At the DFT-HSE06 level, a Pb substitutional on In in InAlP₂ (indium aluminum phosphide) (#115) shows a r_min(Pb–P), charge state q = +1 of 2.58 Å, a Δr(Pb) from the lattice site, q = +1 of 0.00 Å, a r_min(Pb–P), charge state q = 0 of 2.68 Å, a Δr(Pb) from the lattice site, q = 0 of 0.01 Å, a r_min(Pb–P), charge state q = -1 of 2.75 Å and a Δr(Pb) from the lattice site, q = -1 of 0.03 Å.